Computed values

## Cd1 Mn1 Te2 (space group Cm), +0.75% shear strain between [100] and [010]
DFT (PBEsol) results
remark: doubtful: the k-points may have missed a band edge, or a crossing of bands
hole eff. mass (directional harmonic avg.): 0.396 m0

## Al2 Ga3 In1 P6 (space group R3)
GFN1-xTB (tight binding) results
Voigt–Reuss–Hill shear modulus: 36.41 GPa
Young's modulus (Voigt–Reuss–Hill average): 93.28 GPa
elastic modulus C11: 123.6 GPa
elastic modulus C12: 49.79 GPa
elastic modulus C13: 36.54 GPa
elastic modulus C33: 145.9 GPa

## Co2Si (space group P63/mmc), on the lattice of Pd2Si
DFT (PBE) results
mean nearest-neighbour (NN) spacing: 2.549 angstrom
average distance from the Co site to its first coordination shell: 2.743 angstrom

## Au3 In1 O2 (space group Pmma)
DFT (PBEsol) results
atomic volume: 18.6 A^3/atom

## Al11 Ta2 Ti3 (space group P4mm)
DFT (PBEsol) results
ΔEf: -0.36 eV per atom

## rock salt CdSe
SevenNet-l3i5 (machine-learned potential) results
bulk modulus K: 65 GPa
experimental value: bulk modulus = 74 GPa (6-coordinate, high-pressure phase)

## orthorhombic La2Ti2O7 (space group Cmc2_1)
DFT (PBE) results
remark: doubtful
hole eff. mass (directional harmonic avg.): 4.164 m0

## ω-Hf
DFT (r2SCAN) results
remark: doubtful: it includes the strain energy of another functional's geometry
energy relative to hcp: 17.25 meV atom⁻¹

## O4 Si1 Ti1 (space group I-4)
DFT (PBE) results
remark: doubtful
average electron effective mass: 3.86 m0

## Nb1 O2 (space group I4_1/amd)
rev-vdW-DF2 results
density of electronic states g(E) within roughly 0.2 eV on either side of the Fermi level: 0.248 states/eV per atom

## ordered Pt3Sb0.5P0.5 (space group I4mm)
DFT (LDA) results
density of electronic states g(E) within roughly 0.2 eV on either side of the Fermi level: 0.405 states/eV per atom

## Ca1 O3 Sr2 (space group P-3m1), -1.2% biaxial strain in the (0001) plane
WC+SOC results
computed band-gap energy: 3.24 eV

## Sc2RuBiO6 (space group R3), +1.5% biaxial strain in the (0001) plane, other dimensions held
DFT (PBE) results
magnetic moment per atom: 0.10 μ_B/atom

## Cu3 Li1 Sn2 (space group P-3m1)
AM05 results
ΔEf: 0.15 eV per atom

## Cs2SnBr4Cl2 (space group I4/mmm)
DFT (PBEsol) results
atomic volume: 33.8 A^3/atom

## Nb1 P1 (space group I4_1md), -3% uniaxial strain along [110], other dimensions held
WC results
min. optical phonon freq. at Γ (imag. as negative): 189.2 1/cm